Au on Si's site near the interface of SiO2 on Si0.75Ge0.25(001) strained to Si, 3.6 Å into the Si0.75Ge0.25 from interface 1 by HSE06 hybrid DFT (remark: one site in one model) => 0/-1 trap level above the Si₀.₇₅Ge₀.₂₅ valence band edge 0.22 eV